{"formula": "amorphous SiO2 after drying, with 1.4 free OH/nm² and exposed, strained Si centers", "case": "C atom (in C5H5; bonded to H and 2 C; one of 4 alike) of reacted MgCp2 (split into C5H5Mg (on O) and C5H5 (on Si)), adsorption density 0.69 nm⁻²", "xc": "r²SCAN on r²SCAN+rVV10 geometries", "remark": "one small patch, and a learned potential made the glass; the surface is metastable, as it has a lower form; other products may be lower", "ground-state q_Bader(C) [e]": -0.17, "Bader charge on core-ionised C, counting the hole's positive charge [e]": -1.21, "number of electrons gained by the adsorbate on core-hole formation from Bader analysis, which overestimates the charge transfer": 0.12, "highest minus lowest initial-state C 1s core-level shift (CLS) among like atoms [eV]": 0.20}
{"formula": "hydroxylated monoclinic HfO2(-111), with 2.3 terminal OH and 2.3 bridging OH per nm²", "case": "C atom (in C9H24HfN3; bonded to 3 H and N; one of 3 alike) of the adsorbed product of the step O-H* + Hf(NEtMe)4 → O-Hf(NEtMe)3* + HNEtMe, coverage 0.76 per nm²", "xc": "r²SCAN on r²SCAN+rVV10 geometries", "remark": "the product may have lower forms", "ground-state q_Bader(C) [e]": 0.38, "Bader charge on core-ionised C, counting the hole's positive charge [e]": -0.74, "number of electrons gained by the adsorbate on core-hole formation from Bader analysis, which overestimates the charge transfer": 0.17, "highest minus lowest initial-state C 1s core-level shift (CLS) among like atoms [eV]": 0.09}
{"formula": "H-covered Si(100)-p(2×1) with all dimers doubly occupied (one H per dimer Si)", "case": "C atom (in C4H13N2Si; bonded to 3 H and N; one of 4 alike) of the adsorbed product of the step Si-H* + SiH(NMe2)3 → Si-SiH(NMe2)2* + HNMe2, adsorption density 0.85 nm⁻²", "xc": "r²SCAN on r²SCAN+rVV10 geometries", "remark": "the product may have lower forms", "ground-state q_Bader(C) [e]": 0.35, "Bader charge on core-ionised C, counting the hole's positive charge [e]": -0.76, "number of electrons gained by the adsorbate on core-hole formation from Bader analysis, which overestimates the charge transfer": 0.27}
{"formula": "Ru(0001) surface with a monolayer of hydrogen adsorbed at fcc hollow sites", "case": "C atom (bonded to H and 2 N; C-N 1.32 to 1.34 Å) of intact adsorbed 1,2,4-triazole, adsorption density 0.99 nm⁻²", "xc": "r²SCAN on r²SCAN+rVV10 geometries", "ground-state q_Bader(C) [e]": 1.11}